Computed values

formula & case & functional & remark & core-level O 1s binding-energy shift (relative to its element's mean in the defect-free film) [eV] \\
\hline
amorphous InGaZnO4 of low density (4.75 g/cm³) & O atom (neighbours Zn at 1.96 Å (which has 4 O), In at 2.28 Å (5 O), In at 2.30 Å (6 O), In at 2.31 Å (3 O); 3.04 Å from the defect) at an O vacancy holding one H (charge -1; as H on metal; the missing O was bonded to 2 In and 1 Zn; nearest metals In at 1.4 Å, In at 2.4 Å, Zn at 2.6 Å, Ga at 3.1 Å and In at 3.7 Å) & LAK ΔSCF on r2SCAN geometries & not checked against measurements; a learned potential made the glass; metals trap two of the electrons, and in HSE06 such forms are almost never as stable as charge +1; without the cell's charged background, about 0.2 eV higher per unit of positive charge & -0.86 \\